DFT results

crystal	space group	case	method	remark	result
B8C4Se3S	C2	-	DFT-PBEsol	-	highest phonon frequency at q = 0 for the cell used in the calculation 998.3 cm-1; median optical transition energy 6.575 eV; ΔE_mix vs. I-42d B2CS and I-42d B2CSe 11.20 meV per atom
Gd2O3	Ia-3	Ru substituting for Gd (site 1 of 2), 1 in 16	DFT-PBEsol	-	unit-cell parameter a 10.64 angstrom; mean distance between the dopant and its 6 nearest neighbours 2.119 angstrom; volume change per atom -2.180 %
BaPbO2	Pmc21	-	DSH	-	theoretical energy band gap 2.9 eV
Ca4Pb6As6O24BrCl	P-3	-	MACE-MPA-0 (machine-learned potential)	-	transverse wave speed c_T in a polycrystalline solid 2.151 km s⁻¹; elastic-constant Debye temperature T_D 283.0 K
Hf2AgZn2	P4/mbm	-	MS-B86bl	-	N(E) within ~0.4 eV of E_F 0.599 states/eV per atom
SnNbVS6	P3m1	-	r²SCAN+rVV10	doubtful: it includes the strain energy of another functional's geometry	ΔH_f -0.9 eV atom⁻¹
CdHg2SSe2	Cm	chlorine replacing sulfur, 1 in 6	PET-OMat-S (machine-learned potential)	-	substitution energy E_sub -0.9 eV
WMoS2Te2	-	neutral vacancy on the tungsten sublattice in a sheet, 36-atom cell, from the pure elements	DFT-PBEsol	-	defect formation energy 4.6 eV
PdCu2Sn4	R-3m	(10-11) slab, 11.0 Å film	DFT-r2SCAN	-	E_vac − E_F 4.4 eV
Ti5WRu4	P4/mmm	(110) slab, 8.6 Å film	r²SCAN+SOC	-	N(E) within ~0.2 eV of E_F 0.819 states/eV per atom
Ta7Mo	I4/mmm	(100) surface, 6.9 Å film	r²SCAN+rVV10	-	E_vac − E_F 4.9 eV
Mg8Pt2Ni	C2/m	-	MACE-MPA-0 (machine-learned potential)	-	V/N 19 Å³/atom